Computed values

[LAK on r2SCAN geometries] low-density a-InGaZnO4 (ρ = 5.53 g/cm³), In atom (bonded to 4 O and 1 H; to 4 O without the defect; 1.93 Å from the defect) at an O vacancy holding one H (charge +1; as H on metal; the missing O was bonded to 2 In and 1 Zn; nearest metals In at 1.9 Å, In at 2.0 Å, In at 3.2 Å, Zn at 3.4 Å and In at 3.4 Å) (remark: such values missed their lab check, which had only other elements; a learned potential made the glass; includes a lasting rearrangement of the glass): C_Q (e²qQ/h) of ¹¹⁵In = 214 MHz